First-principles data

## Sr2Bi2O2Te3 in C2/m
DFT-r2SCAN results
energy of formation: -1.5 eV/atom

## W2MoVO8 in Cmm2, orthorhombic
DFT-PBEsol results
remark: without LO-TO splitting
top optical phonon: 789 cm-1

## BaIn4Ge2 in P42/mnm, (001) surface, 4.5 Å film
PET-OMat-S (machine-learned potential) results
remark: doubtful
surface energy: 0.4 J/m2

## karrooite (MgTi2O5), substitutional copper impurity at the titanium site, 8.33% Cu
DFT-r2SCAN results
lattice constant a: 3.748 Å
lattice constant b: 9.704 Å
lattice constant c: 9.954 Å
mean distance from the doped site to its 6 nearest neighbours: 1.941 Å
change in volume per atom: -0.310 %

## PtAu3 in R-3m, rhombohedral, (11-20) face, 5.7 Å film
DFT (LDA) results
density of states within about 0.2 eV of the Fermi level: 0.490 states/eV per atom

## La3RhPt2In3 in P31m, trigonal
AM05 results
density of states within about 0.4 eV of the Fermi level: 0.717 states/eV per atom

## Rb2AgNiF6 in Fm-3m, (110) surface, 11.9 Å film
optB88-vdW results
work function: 5.6 eV

## Cr3GeC in Cmcm, orthorhombic, neutral antisite carbon on the germanium sublattice, 30-atom cell, from the pure elements
DFT-PBEsol results
defect formation energy: 2.1 eV

## Au5Zn2 in C2/c, monoclinic, (100) face, 12.7 Å film
r2SCAN+SOC results
density of states within about 0.2 eV of the Fermi level: 0.332 states/eV per atom

## HfSnS4 in C2/c, sheet, 2 layers
HLE17 results
ionization energy: 8.4 eV

## MgCd2Hg2S5 in Imm2
DFT-PBEsol results
transverse speed of sound in a polycrystal: 1.754 km/s
elastic Debye temperature: 202.7 K

## TiS2I2 in C2/m, monoclinic, neutral antisite titanium on the iodine sublattice, 30-atom cell
rVV10 results
computed widest gap near the Fermi level: 0.355 eV
computed gap between filled and empty levels: 0.355 eV